Calculated properties

RPBE//r2SCAN+rVV10 run on non-crystalline SiO2 with 4.1 surface OH per nm², reaction O-H* + O-Ni(C5H5)* → (O)2Ni* + CpH (later ligand exchange; following O-H* + NiCp2 → O-Ni(C5H5)* + CpH; the grafted Ni is bonded to one O and one OH of the surface), lateral cell area of 1.45 nm² (remark: r2SCAN+rVV10 missed its lab check on barriers; a higher saddle may lie on the way; a lower path may exist; one patch of a glass that a learned potential made) finished: activation barrier = 1.36 eV, reverse barrier (from the adsorbed products) = 0.52 eV, overall barrier (largest rise from any state to a later one, desorption included) = 1.36 eV